monoclinic IrAsS₄ [#12]; r2SCAN+rVV10; Ir 5d electron count per atom (filled states): 7.5; occupied Ir 5d band centre relative to the VBM: -3.07 eV; As 4s electron count per atom (filled states): 1.6; occupied As 4s band centre relative to the VBM: -11.87 eV; As 4p electron count per atom (filled states): 2.7; S 3p electron count per atom (filled states): 4.4
monoclinic Ba₂InBiAs [#11]; r2SCAN+rVV10; volume per atom: 38 Å^3/atom
hexagonal YNi₂Al₃ [#191]; r2SCAN; lightness (L*): 73; CIE a*: 1; b*: -3; chroma in the CIE L*a*b* colour space: 3
rhombohedral BiTiS₂ [#166]; r2SCAN; average QTAIM charge of Bi: 0.42 e; average QTAIM charge of Ti: 1.76 e; average QTAIM charge of S: -1.09 e
orthorhombic Ca₂Rh₂CuSi₃ [#38]; r2SCAN (remark: metallic, and in good metals electrons carry most of the heat); B/G: 1.74; vl: 6.25 km/s; vt: 3.56 km/s; vm: 3.96 km/s; θ_Debye: 453 K; κ_min: 1.1 W m⁻¹ K⁻¹
monoclinic ZrCu₂Al₄ [#11]; r2SCAN; shear modulus of elasticity: 71.6 GPa; tensile modulus: 178 GPa; ν: 0.24; theoretical density: 5.05 g/cm^3; incompressibility K: 113 GPa; universal anisotropic index: 0.53
monoclinic KIr(PO₄)₂ [#12]; r2SCAN; dNN(P–O): 1.48 angstrom; dNN(Ir–O): 1.94 angstrom; dNN(K–O): 2.78 angstrom
IrSb3 [Im-3]; r2SCAN; dNN(Ir–Sb): 2.64 angstrom
ScPSe3S [P-1]; r2SCAN+rVV10; elastic stiffness constant C45: 0.7 GPa; elastic stiffness constant C46: -1.4 GPa; elastic stiffness constant C56: 2.3 GPa
Sc2Ir3Al [Cmmm]; r2SCAN; ε′(633 nm): -2.4; optical dielectric constant (imaginary part, 633 nm): 17
BaLaAu2 [Pmn21]; r2SCAN; position of the reflectivity dip: 440 nm; minimum reflectance of the dip: 25 %
monoclinic Bi₃ScS₆ [#11]; r2SCAN+rVV10 shifted to the HSE06 gap; static index of refraction (electronic only): 3.26; electronic dielectric constant: 10.6; 589 nm refractive index: 3.87; double refraction at long wavelengths: 0.102; double refraction for 589 nm light: 0.312; direct absorption onset at α = 1 μm⁻¹: 1.96 eV
MnFeAl2 [Cmmm]; r2SCAN; electric field gradient Vzz at Al: -0.85 ×10²¹ V/m²; aluminum electric field gradient (EFG) asymmetry parameter: 0.06; magnitude of CQ(Al): 3.02 MHz; highest ν_NQR(Al): 0.904 MHz
monoclinic Rb₂CaPaTe₄ [#10]; r2SCAN+rVV10; occupied Te 5s band centre relative to the VBM: -10.54 eV; Te 5p electron count per atom (filled states): 4.9; occupied Te 5p band centre relative to the VBM: -2.15 eV
VIrZn2 [F-43m]; r2SCAN; volume per atom: 14 Å^3/atom
Ag5TeO5 [C2/m]; r2SCAN; lightness (L*): 49; CIE a*: 2; b*: 1; chroma in the CIE L*a*b* colour space: 3